We ran r²SCAN on lithium molybdenum selenide in P63/m, hexagonal and found that its ⁷Li nuclear quadrupole resonance frequency is 0.093 MHz and its C_Q(⁷Li) is 0.185 MHz.
When Li4MgN2 in I41/amd, tetragonal is calculated with r²SCAN, the ⁷Li nuclear quadrupole resonance frequency is 0.379 MHz and the C_Q(⁷Li) is 0.758 MHz.
When Li5AuN2 in P-3m1 is calculated with r²SCAN, the ⁷Li nuclear quadrupole resonance frequency is 0.307 MHz and the C_Q(⁷Li) is 0.615 MHz.